{"formula": "a-InGaZnO₄ obtained at a quenching rate of 3 K ps⁻¹", "case": "O atom (bonded to 3 In at 2.05 to 2.34 Å), no defects, quench #4", "xc": "LAK on r²SCAN geometries", "remark": "such values missed their lab check; a learned potential made the glass", "¹⁷O quadrupole coupling C_Q (eQV_zz/h) [MHz]": 3.16}
{"formula": "gas-phase reaction AlH2(hfac) → Al(hfac) + H2", "case": "hfac: hexafluoroacetylacetonate", "xc": "r²SCAN-D4//ωB97M-V", "remark": "the same calculation in ωB97M-V missed its lab check on main-group barriers; the program warned about an electronic state", "enthalpy of activation at 298 K for a single step [kJ/mol]": 299.4}
{"formula": "hexagonal boron nitride", "case": "Siᵢ", "xc": "r²SCAN+rVV10", "remark": "the spin is unsure; a lower state may be missing", "on-site magnetic moment of Si in the +1 charge state, integrated over the PAW sphere [Bohr magnetons]": 0.24, "on-site magnetic moment of Si in the 0 charge state, integrated over the PAW sphere [Bohr magnetons]": 0.45, "on-site magnetic moment of Si in the -1 charge state, integrated over the PAW sphere [Bohr magnetons]": 0.21, "on-site magnetic moment of Si in the -3 charge state, integrated over the PAW sphere [Bohr magnetons]": 0.20}
{"formula": "W self-diffusion along the Σ7 (321)[-111] symmetric tilt grain boundary in bcc W", "xc": "RPBE", "remark": "the same calculation in r2SCAN missed its lab check", "Em(V_W) along [1̄11] [eV]": 1.52, "Em(V_W) along [14̄5] [eV]": 1.63, "diffusion barrier of the W self-interstitial along [1̄11] [eV]": 0.66, "diffusion barrier of the W self-interstitial along [14̄5] [eV]": 3.42}
{"formula": "cubic gallium arsenide", "case": "O_As, ground-state structure at each charge state q", "xc": "HSE06", "lowest principal value of the elastic dipole tensor for q = +1, EF = E_VBM (positive = expansive) [eV]": -9.9, "elastic dipole tensor, middle principal component, q = +1, EF at VBM, positive if the defect expands the lattice [eV]": -9.9, "most positive principal value of the elastic dipole tensor for charge state +1, Fermi level pinned at the VBM (positive for an expansive defect) [eV]": 1.5}
{"formula": "CoN", "sg": "F-43m", "xc": "RPBE//rev-vdW-DF2", "remark": "not checked against measurements; has imaginary modes", "enthalpy of formation at 298 K from solid Co and N₂ gas at 1 bar (harmonic approximation) [eV atom⁻¹]": 0.273}
{"formula": "amorphous In-Zn oxide (In:Zn = 1:3)", "case": "In atom (bonded to 4 O; to 5 O without the defect; 2.40 Å from the defect) at an O vacancy holding two H (charge 0; as two H on metals; the missing O was bonded to 2 In and 2 Zn; nearest metals Zn at 1.9 Å, Zn at 2.3 Å, In at 2.4 Å, In at 2.6 Å and Zn at 2.7 Å)", "xc": "LAK on r²SCAN geometries", "remark": "such values missed their lab check, which had only other elements; a learned potential made the glass; includes a lasting rearrangement of the glass", "C_Q(¹¹⁵In) [MHz]": -157}
{"formula": "the reaction CH2NCH2* → CH2N* + CH2* on Hf/N-terminated HfN(100)", "xc": "harmonic transition-state theory on rev-vdW-DF2", "remark": "this method missed its lab check on barriers; the program warned about an electronic state", "decadic logarithm of the forward rate coefficient in s⁻¹ at 200 °C": 2.6, "decadic logarithm of the forward rate coefficient in s⁻¹ at 300 °C": 4.4, "decadic logarithm of the forward rate coefficient in s⁻¹ at 400 °C": 5.7, "300 °C reverse rate constant per site at unit coverages, log10(k/s⁻¹)": 5.4}
{"formula": "monoclinic HfO2", "sg": "P21/c", "case": "interstitial N next to interstitial N, charge -2, on the O site with 3 Hf at 2.04 to 2.14 Å, atom: N with 1 N at 1.24 Å and 3 Hf at 2.19 to 2.60 Å, part of the defect", "xc": "HSE06 ΔSCF on r²SCAN geometries", "remark": "such values missed their lab check", "ΔEB(N 1s) relative to N_O (q = -1) [eV]": 3.16}
{"formula": "cyclo[C(CH₂CH₃)(SiI)CHCHCHCH]* → cyclo[C(CH₂CH₃)(Si)CHCHCHCH]* + I* on Ni-terminated δ-Ni₂Si(100) (axes b < a < c)", "xc": "harmonic transition-state theory on optB88-vdW//rev-vdW-DF2", "remark": "the same calculation in rev-vdW-DF2 missed its lab check on barriers", "decadic logarithm of the forward rate coefficient in s⁻¹ at 200 °C": 12.6, "decadic logarithm of the forward rate coefficient in s⁻¹ at 300 °C": 12.7, "decadic logarithm of the forward rate coefficient in s⁻¹ at 400 °C": 12.7, "300 °C reverse rate constant per site at unit coverages, log10(k/s⁻¹)": 4.1}
{"formula": "gas-phase proton-transfer reaction TiF₄ + HI → TiF₃I + HF", "xc": "PW6B95-D3(BJ)//ωB97X-D3(BJ)", "remark": "the same calculation in ωB97M-V missed its lab check on activation energies", "enthalpic barrier at 298 K from infinitely separated reactants along the singlet reaction path [kJ/mol]": 64.5}
{"formula": "diamond cubic Si", "sg": "Fd-3m", "case": "Au on Si's site next to interstitial F, charge 0, spin 1, about Cs symmetry, nucleus: Si with 3 Si at 2.33 to 2.34 Å and 1 Au at 2.43 Å, with the most spin, mean of 3 alike", "xc": "PBEsol on HSE06 geometries", "remark": "the ground state is unsure; the isotropic part lacks core polarization", "²⁹Si isotropic hyperfine coupling constant [MHz]": -32.9, "A_dip(²⁹Si) (A∥ = A_iso + 2A_dip) [MHz]": -12.7}
{"formula": "amorphous indium-zinc oxide (1:5 In:Zn)", "case": "O atom (bonded to 1 In and 3 Zn; 2.87 Å from the defect) at an O vacancy (charge 0; the missing O was bonded to 1 In and 3 Zn; nearest metals Zn at 1.6 Å, Zn at 1.7 Å, In at 2.2 Å, Zn at 2.6 Å and Zn at 3.1 Å)", "xc": "r²SCAN", "remark": "not checked against measurements; a learned potential made the glass; with the core hole its sign may differ", "O 1s binding energy shift without final-state effects, relative to the O average in the defect-free film [eV]": -0.17, "initial-state ΔBE(O 1s) vs. the same atom without the defect [eV]": -0.06}
{"formula": "monoclinic (P21/c) HfO2 with Al on 6.25% of the cation sites and compensating vacancies on 1.56% of the O sites, with the dopants filling adjacent cation planes in turn, normal to the polar phase's c axis", "case": "stress-free, Hf30Al2O63 cell", "xc": "r²SCAN", "remark": "not checked against measurements", "mean electronic dielectric constant": 4.44}
{"formula": "trimethyl(pyrrolidino)silane adsorbed on bare Co(0001)", "case": "coverage 0.68 per nm², intact", "xc": "rev-vdW-DF2", "remark": "the same calculation in r2SCAN+rVV10 missed its lab check; at best metastable, as a reacted form is lower in r2SCAN+rVV10", "adsorption energy, defined as E(adsorbate/surface) − E(surface) − E(free adsorbate) [eV]": -0.96}
{"formula": "porous low-k organosilicate glass (SiCOH) with two methyl groups per three Si atoms (simulated as Si₂₇C₁₈O₄₅H₅₄)", "case": "one Ar atom, at the migration bottleneck of one glass model, centred 2.81 Å from the nearest atom before gas insertion, tightest contact 2.88 Å from guest Ar to host H", "xc": "rev-vdW-DF2 on r²SCAN+rVV10 geometries", "remark": "not checked against measurements; the glass is a bond-switching model; the top is approximate, as no saddle converged", "activation energy of permeability (peak of the lowest-barrier path across the glass, gas-phase reference) [eV]": -0.09, "migration barrier from the lowest-energy site to the highest saddle point on the most favorable path through the glass [eV]": 0.10}
{"formula": "gas-phase reaction SiH3I → SiH2 + HI", "xc": "optB88-vdW//PBE0-D3(BJ)", "remark": "the same calculation in ωB97M-V missed its lab check on main-group barriers; the saddle lies below the separated products", "enthalpy of activation at 298 K for a single step [kJ/mol]": 264.6}
{"formula": "polar orthorhombic (Pca21) Hf₀.₅Zr₀.₅O₂ with Ge on 6.25% of the cation sites", "case": "(001) epitaxial film, +2% biaxial strain, alloy modeled by one Hf₁₅Zr₁₅Ge₂O₆₄ SQS", "xc": "r²SCAN+rVV10", "remark": "not checked against measurements", "cell parameter a [Å]": 5.383, "b-axis lattice parameter [Å]": 5.118, "c-axis length [Å]": 4.997}
{"formula": "H atom transfer from adsorbed H₂O to the Si-terminated CoSi₂(111) surface, leaving OH*", "xc": "r²SCAN+rVV10//rev-vdW-DF2", "remark": "the same calculation in rev-vdW-DF2 missed its lab check", "energy barrier for the surface reaction from the adsorbed initial state [eV]": 0.38, "ETS relative to the gas-phase reactant [eV]": -0.08}
{"formula": "Br on Se's site in free-standing monolayer 2H-MoSe2", "xc": "r²SCAN+rVV10 + SOC", "remark": "such values missed their lab check", "donor level (1+/0) above Ev [eV]": 0.92, "donor level (1+/0) below Ec [eV]": 0.55, "charge-state transition energy E(+1/0) on the absolute vacuum scale [eV]": -4.57, "acceptor level (0/1−) above Ev [eV]": 1.64, "acceptor level (0/1−) below Ec [eV]": -0.17, "charge-state transition energy E(0/-1) on the absolute vacuum scale [eV]": -3.84}
{"formula": "amorphous SiOCN with 11% H (modelled as Si40O40N18C10H14)", "case": "one Ne atom, at one cell's lowest site, centred 2.68 Å from the nearest atom of the undisturbed glass, closest contact Ne to H 2.70 Å", "xc": "r²SCAN+rVV10", "remark": "not checked against measurements; the glass is a bond-switching model", "incorporation energy relative to the isolated gas species (negative if bound) [eV]": -0.15, "ZPE correction to E_sol [eV]": 0.01}
{"formula": "Ir substituted at the W position in non-crystalline Ta₄₀W₃₅Si₂₅", "case": "arithmetic mean over sites", "xc": "RPBE on r²SCAN geometries", "remark": "not checked against measurements; a learned potential made the glass; only 2 sites gave a value; sites were chosen for an easy hop of the host's atom", "binding energy of the solute–V_W pair at neighbouring sites (positive = bound) [eV]": 0.18, "Em into a neighbouring V_W [eV]": 1.22, "vacancy-assisted diffusion activation energy measured from the W self-diffusion value (difference of migration barriers, less the binding to the vacancy) [eV]": -0.39}
{"formula": "the gas-phase protolysis Pt(MeCp)(CH3)3 + CH3OH → Pt(CH3O)(MeCp)(CH3)2 + CH4", "xc": "transition-state theory with Eckart tunneling on ωB97M-V//ωB97X-D3(BJ)", "remark": "this method missed its lab check on rates", "log10 of the reaction efficiency k/k_coll at 100 °C in the high-pressure limit": -30.7, "log10 of the reaction efficiency k/k_coll at 200 °C in the high-pressure limit": -25.5, "log10 of the reaction efficiency k/k_coll at 300 °C in the high-pressure limit": -22.0, "log10 of the reaction efficiency k/k_coll at 400 °C in the high-pressure limit": -19.6}
{"formula": "clean Ru(0001)", "case": "intact adsorbed SiMe2(NMe2)2, surface coverage 0.99 nm⁻²", "xc": "r²SCAN on r²SCAN+rVV10 geometries", "Φ (with adsorbate) [eV]": 3.01}